Computed values

With HSE06, we obtain for Cu_P^{×} (4-fold site) in La3Cu4P4O2 (space group #139) (pure-element reservoirs, 26-atom supercell) (remark: doubtful: it includes the strain energy of another functional's geometry) a formation enthalpy of 1.6 eV.
With PBEsol, we obtain for Ga_Ge in Ti3Ir2Ge3 (space group #189) (1 of 9 replaced) a ΔE_sub of 0.1 eV.
With PBEsol, we obtain for Sc2FeAl4Ge2 (space group #139) a min. optical phonon freq. at Γ (imag. as negative) of 93.66 cm^-1.
With r2SCAN, we obtain for the (110) surface of CaRhN (space group P4/mmm) (10.1 Å film) an average nearest-neighbor distance of 2.084 Å, a slab thickness between the outermost nuclei of 7.581 Å and a minimum distance between any two atoms of 1.873 Å.
With SG4, we obtain for the (010) face of Sc6PAs5 (space group #12) (17.1 Å thick film) a DOS within ~0.2 eV of EF of 0.200 states/eV per atom.
Calculations on Zr_Sc in ScTiNi (space group #62) (1 of 8 replaced) with N12 yield a ΔE_sub of 0.1 eV.
With HISS, we obtain for Ag7Cu3 (space group #123) a DOS within ~0.2 eV of EF of 0.224 states/eV per atom.
Calculations on a (100) film of CaAu2Si2 (about 11 Å thick, with Ag for the outermost Au) with PBEsol+D3 yield a DOS within ~0.2 eV of EF of 0.386 states/eV per atom.
With AM05, we obtain for W_Re (site 2 of 3) in Cs4Re6Se13 (space group #15) (1 of 12 replaced) (remark: doubtful: it includes the strain energy of another functional's geometry) a ΔE_sub of 0.1 eV.
With rVV10, we obtain for HfZrSe2Te2 (space group #6) a DOS within ~0.4 eV of EF of 0.240 states/eV per atom.
Calculations on the (010) surface of ScHfAu4 (space group C2/m) (8.8 Å film) with HSE12s yield an E_vac − EF of 4.1 eV.
Calculations on the (010) face of Al5PAsSb3 (space group #44) (8.4 Å thick film) with SOGGA yield an IP of 4.8 eV.